When the etch step (*Ge)SiF3 + HF(g) → *GeH + SiF4(g) (HF breaking the last Si-Ge back bond; once the site has reacted with 2 F2; Ge in place of three of the site's Si neighbours) on Si(100)-(2×1):F with one F on each dimer atom (1.18 nm² surface cell) is calculated with r2SCAN+rVV10 (remark: not checked against measurements), the E_ads before reaction (negative = bound) is -0.48 eV and the overall reaction energy, separated reactants to separated products is -1.19 eV.

We ran HSE06-D3(BJ)//r2SCAN+rVV10 on the reaction O-TaCl4* + BEt3 → O-TaEtCl3* + BEt2Cl (ligand swap with a co-reactant; following O-H* + TaCl5 → O-TaCl4* + HCl; the grafted Ta is bonded to one O and one OH of the surface) on silanol-terminated SiO2(101) in the α-cristobalite structure, αOH = 4.9 OH/nm² (single silanols only) (1.63 nm² surface cell) (remark: not checked against measurements) and found that its E_ads before reaction (negative = bound) is -0.61 eV, its reaction energy ΔE, separated reactants → separated products is 0.42 eV, its ΔE_rxn from the separated reactants to the separated products, at the most favourable site found is 0.30 eV, its E(adsorbed products) − E(separated reactants), before desorption is -0.08 eV and its E_des (product) is 0.50 eV.